Calculated properties

| Crystal | Symmetry | System | Functional | Remark | Electron band mass [mₑ] |
|---|---|---|---|---|---|
| CaZrGe$_2$O$_7$ | C2, no. 5 | - | TASK | doubtful | 0.90 |
| Pb$_4$CdTe$_2$Se$_3$ | Cm, no. 8 | - | GAM | - | 0.15 |
| W$_2$SnS$_5$Te | Cm, no. 8 | - | MS-PBEl | - | 1.39 |
| TlNbOF$_4$ | C2, no. 5 | - | HLE16 | doubtful | 2.24 |
| CaCdI$_4$ | C2/m, no. 12 | 2D sheet, 1L | HSEsol | - | 0.43 |
| HfZrS$_2$Se$_2$ | Pm, no. 6 | - | GLLB-SC | doubtful | 0.65 |
| ScBi$_2$SbTe$_6$ | Pm, no. 6 | 2D sheet, 2 layers thick | HISS | doubtful | 0.25 |
| LiAg$_3$Cl$_4$ | I-42m, no. 121 | - | r2SCAN meta-GGA | - | 0.39 |